* MnNiTeS (space group No. 160): r2SCAN+rVV10 phonon free energy at 50 K 32 meV/atom, phonon free energy at 100 K 27 meV/atom, phonon free energy at 200 K 8 meV/atom, phonon free energy at 298 K -23 meV/atom, phonon free energy at 600 K -159 meV/atom, phonon free energy at 1000 K -399 meV/atom
* tetragonal copper manganese arsenide: r2SCAN phonon free energy at 50 K 26 meV/atom, phonon free energy at 100 K 21 meV/atom, phonon free energy at 200 K -1 meV/atom, phonon free energy at 298 K -34 meV/atom, phonon free energy at 600 K -179 meV/atom, phonon free energy at 1000 K -431 meV/atom
* SrZnSb (space group C2/m): r2SCAN+rVV10 phonon free energy at 50 K 20 meV/atom, phonon free energy at 100 K 14 meV/atom, phonon free energy at 200 K -13 meV/atom, phonon free energy at 298 K -52 meV/atom, phonon free energy at 600 K -214 meV/atom, phonon free energy at 1000 K -489 meV/atom
* La2SF4 (space group No. 166): r2SCAN phonon free energy at 50 K 41 meV/atom, phonon free energy at 100 K 38 meV/atom, phonon free energy at 200 K 23 meV/atom, phonon free energy at 298 K -1 meV/atom, phonon free energy at 600 K -118 meV/atom, phonon free energy at 1000 K -331 meV/atom
* gamma-titanium aluminide: r2SCAN phonon free energy at 50 K 46 meV/atom, phonon free energy at 100 K 44 meV/atom, phonon free energy at 200 K 34 meV/atom, phonon free energy at 298 K 14 meV/atom, phonon free energy at 600 K -87 meV/atom, phonon free energy at 1000 K -280 meV/atom
* MgLa2S4 (space group No. 62): r2SCAN+rVV10 phonon free energy at 50 K 34 meV/atom, phonon free energy at 100 K 30 meV/atom, phonon free energy at 200 K 12 meV/atom, phonon free energy at 298 K -17 meV/atom, phonon free energy at 600 K -147 meV/atom, phonon free energy at 1000 K -379 meV/atom
* Nb2B3 (space group Cmcm): r2SCAN phonon free energy at 50 K 83 meV/atom, phonon free energy at 100 K 82 meV/atom, phonon free energy at 200 K 77 meV/atom, phonon free energy at 298 K 66 meV/atom, phonon free energy at 600 K -1 meV/atom, phonon free energy at 1000 K -142 meV/atom
* MnSrLi3N3 (space group No. 148): r2SCAN phonon free energy at 50 K 71 meV/atom, phonon free energy at 100 K 70 meV/atom, phonon free energy at 200 K 63 meV/atom, phonon free energy at 298 K 49 meV/atom, phonon free energy at 600 K -29 meV/atom, phonon free energy at 1000 K -188 meV/atom
* AlScLa2O6 (space group No. 14): r2SCAN phonon free energy at 50 K 64 meV/atom, phonon free energy at 100 K 62 meV/atom, phonon free energy at 200 K 53 meV/atom, phonon free energy at 298 K 36 meV/atom, phonon free energy at 600 K -51 meV/atom, phonon free energy at 1000 K -223 meV/atom
* BaGd2ZnO5 (space group Pnma): r2SCAN phonon free energy at 50 K 49 meV/atom, phonon free energy at 100 K 46 meV/atom, phonon free energy at 200 K 33 meV/atom, phonon free energy at 298 K 10 meV/atom, phonon free energy at 600 K -98 meV/atom, phonon free energy at 1000 K -298 meV/atom
* Mo4La5O16 (space group No. 1): r2SCAN+U phonon free energy at 50 K 60 meV/atom, phonon free energy at 100 K 58 meV/atom, phonon free energy at 200 K 47 meV/atom, phonon free energy at 298 K 28 meV/atom, phonon free energy at 600 K -67 meV/atom, phonon free energy at 1000 K -249 meV/atom
* kalicinite (potassium bicarbonate): r2SCAN+rVV10 phonon free energy at 50 K 133 meV/atom, phonon free energy at 100 K 131 meV/atom, phonon free energy at 200 K 120 meV/atom, phonon free energy at 298 K 104 meV/atom, phonon free energy at 600 K 27 meV/atom, phonon free energy at 1000 K -121 meV/atom